double perovskite NaBa₂IO₆ was studied in HSE, where its calculated min. direct gap equals 4.45 eV.
Within r2SCAN+U, La2ZnNiO5 (Ima2) is found to have a calculated min. direct gap of 3.21 eV.
chalcopyrite-type LiPN₂ was studied in r2SCAN+rVV10, where its rigidity modulus equals 107 GPa and its Young's modulus (Y) equals 259 GPa.
CsAgCdSe2 (Cmme) was studied in HSE, where its calculated min. direct gap equals 2.84 eV.
the cobalt nickel arsenide CoNiAs (F4̄3m) (double counting: fixed, kelvin: 600) was studied in PBEsol+DMFT at 600 K with a fixed double counting, where its magnetic-ion contribution to the states at the poorer edge of the DMFT gap (0 if there is no gap or a wide band sets it) equals 0.0 %.
Within r2SCAN+rVV10, MoP₃S₂ (P3̄m1) is found to have a signed distance to the hull of all other phases (positive above) of 29 meV per atom.
Within r²SCAN, Mn₃FeO₇(OH) (Pm) is found to have a crystal density of 5.05 g/cm3, a signed distance to the hull of all other phases (positive above) of 22 meV per atom and a cohesive energy Ec of 4.84 eV atom⁻¹.
Within r²SCAN, the neptunium cobalt germanide NpCoGe (Pnma) is found to have a volume per atom of 17.8 Å³ per atom.